DFT results

crystal & space group & system & theory & remark & result & expt. \\
\hline
ScInN$_{2}$ & P3m1 & - & MS2 & doubtful & harmonic mean of the directional hole effective masses 0.527 mₑ & - \\
HfZrTiN3 & I4mm & - & SCAN & doubtful: it includes the strain energy of another functional's geometry & formation energy per atom -1.96 eV/atom & - \\
TaGa$_{2}$ & P6/mmm & - & DFT-PBEsol & - & atomic volume 15.7 A^3/atom & - \\
TiPt$_{2}$ & Cmmm & - & EAM (force field) & - & shear modulus (VRH average) 42.71 GPa; isotropic Young's modulus in the Voigt–Reuss–Hill (VRH) scheme 119.6 GPa; polycrystalline Poisson's ratio ν (Hill average) 0.400; longitudinal wave velocity of the polycrystalline aggregate 4.075 km s⁻¹; transverse acoustic velocity v$_{T}$ in polycrystalline form 1.661 km s⁻¹; Debye temperature from elastic wave velocities 223.8 K & - \\
rock-salt MgO & - & sheared by +4.5% between the [001] and [110] axes & PBE+D4 & - & calculated band gap 4.50 eV & unstrained MgO (rock-salt, Fm-3m): band gap 7.8 eV (approximate) \\
cooperite (PtS) & - & +0.5% [001] uniaxial strain & DFT-PBEsol & - & mean lateral strain ε$_{lat}$ -0.253 % & - \\
TiNiGe half-Heusler & - & - & DFT-PBEsol & - & cell parameter a 5.592 Å; ρ 6.808 g cm⁻³; mean nearest-neighbor separation 2.421 Å; shortest bond length from Ge to its first coordination sphere 2.421 Å; maximum first-shell Ge–neighbour separation r$_{max}$ 2.421 Å & TiNiGe (NiTiSi type, Pnma): density 7.11 g/cm³ (293 K, X-ray density, X-ray diffraction) \\
wurtzite CdS & P6$_{3}$mc & at a pressure of 4 GPa & HSE06@PBE & - & calculated minimum vertical band gap 2.259 eV & CdS (P63mc) at ambient pressure: band gap 2.4 eV (bulk) \\